First-principles data

SnGe4 in I41/a by rMS-RPBEl -> density of states within about 0.2 eV of the Fermi energy 0.011 states/eV per atom
LaV6Sn6 in P6/mmm, (10-11) surface, 8.4 Å film by BLYP -> density of states within about 0.2 eV of the Fermi energy 0.736 states/eV per atom
VCo3 in P6_3/mmc, (0001) facet, 12.0 Å thin film by r²SCAN (remark: doubtful) -> density of states within about 0.2 eV of the Fermi energy 0.548 states/eV per atom, electron spin polarization in an energy window around EF -85.17 %, largest local spin magnetic moment μ_spin 1.728 μ_B
RuFeSi in Cmcm, (100) facet, 7.6 Å thin film by GGA-PBEsol -> density of states within about 0.2 eV of the Fermi energy 0.962 states/eV per atom, electron spin polarization in an energy window around EF -34.70 %, largest local spin magnetic moment μ_spin 2.393 μ_B
Ta2VC2 in R-3m, (11-20) facet, 6.1 Å thin film by HISS+SOC -> density of states within about 0.2 eV of the Fermi energy 0.359 states/eV per atom
Rh3Sn in I4/mmm, (100) facet, 5.9 Å thin film by r2SCAN+rVV10 -> density of states within about 0.2 eV of the Fermi energy 0.974 states/eV per atom
Mg5Ni in P4/mmm by HSE -> density of states within about 0.2 eV of the Fermi energy 0.313 states/eV per atom
Ta4Mn in I4/m, (110) facet, 10.2 Å thin film by HSE -> density of states within about 0.2 eV of the Fermi energy 0.576 states/eV per atom
SnGeTe3 in Ima2, (010) surface, 12.6 Å film by HSE (remark: doubtful) -> density of states within about 0.2 eV of the Fermi energy 0.235 states/eV per atom
NbRhAl2, (110)-oriented film, about 8 Å thick, orientation given in the ordered crystal's axes, with ruthenium in place of the outermost aluminum by vdW-DF3-opt1 -> density of states within about 0.2 eV of the Fermi energy 0.853 states/eV per atom
Ni3Cu2Al5 in Cmmm by GGA-PBEsol -> density of states within about 0.2 eV of the Fermi energy 0.259 states/eV per atom
NiAgCu2In2 in P3m1, (11-20) facet, 4.4 Å thin film by optPBE-vdW (remark: doubtful) -> density of states within about 0.2 eV of the Fermi energy 0.434 states/eV per atom
AgIn4 in I4/mmm, (110) surface, 4.6 Å film by WC (remark: doubtful) -> density of states within about 0.2 eV of the Fermi energy 0.596 states/eV per atom
PdAu2Sn6 in C2/m, (100) facet, 5.0 Å thin film by GGA-PBEsol -> density of states within about 0.2 eV of the Fermi energy 0.505 states/eV per atom
CaLaInGa in F-43m, (110) surface, 5.3 Å film by MVS -> density of states within about 0.2 eV of the Fermi energy 1.098 states/eV per atom
WMo10 in C2/m, (100) facet, 9.5 Å thin film by r2SCAN+SOC -> density of states within about 0.2 eV of the Fermi energy 0.765 states/eV per atom